First-principles data

Calculations on Co4P6N12O (I-43m) with hybrid DFT (HSE06) (remark: not the ground state) yield a maximum atom-resolved spin moment of 2.675 μ_B.
With DFT (r2SCAN), we obtain for intermetallic SrSc4Ga5 (P4/mmm) a cell volume per atom of 20.4 Å³/atom.
Calculations on SrRh2SiGe (I4mm) with vdW-DF-cx yield a calculated energy gap of 0.00 eV.
With HSE06+D3, we obtain for HfZrTiSe6 (hafnium zirconium titanium selenide) (Cm) (uniaxially strained by +2% along [100]) a calculated energy gap of 0.75 eV.
With DFT-PBEsol, we obtain for SrAlBi2 (P4/mmm) a formation energy per atom of -0.32 eV atom⁻¹.
With SCAN, we obtain for ordered Mg0.4Hg0.4Zn0.2Te (R3m) a calculated energy gap of 0.00 eV.
With SOGGA, we obtain for ScInGe (scandium indium germanide) (Cmcm) a cell volume per atom of 19.9 Å³/atom.
In the lab, CoFe (phase not stated) shows a band gap of 0 eV (metallic, no gap). With AM05, we obtain for CsCl-type CoFe a calculated energy gap of 0.00 eV.